thortveitite-type scandium digermanate in C2/m, under biaxial strain of +1.5% in the (100) plane, other dimensions fixed by MS1 -> calculated band gap 4.69 eV
Pb5SnS2Se4 in C2/m by HISS (remark: doubtful: it includes the strain energy of another functional's geometry) -> energy of mixing from Pb3SSe2 and Sn3SSe2 in the Immm structure 8.944 meV/atom
TiAs2O6ClF in P3 by G0W0+BSE -> binding energy of the lowest direct exciton 1.426 eV, energy of the lowest bright exciton 5.261 eV, refractive index at 589 nm with excitons 1.785
MnLaAs in P4/nmm by HSE06+D3(BJ) (remark: doubtful) -> elastic constant C44 44.14 GPa, Poisson's ratio (Hill average) 0.234, longitudinal speed of sound in a polycrystal 4.594 km/s, transverse speed of sound in a polycrystal 2.707 km/s, elastic Debye temperature 320.9 K
Co3ZrB in Pm-3m by DFT-r2SCAN -> formation energy -0.28 eV per atom
PdCs2Te2 in Immm by DFT-r2SCAN -> formation energy -0.98 eV per atom
GaOsNbBe in F-43m by CAM-B3LYP -> calculated smallest direct gap 3.099 eV
V2Ni2ZnO8 in Cmce by DFT-HSE06 -> highest zone-centre vibration of the computed cell 935.6 cm⁻¹, largest spin moment on one atom 1.737 μB, energy of mixing from Zn3V2O8 and Ni3V2O8 in the Cmce structure 0.458 meV/atom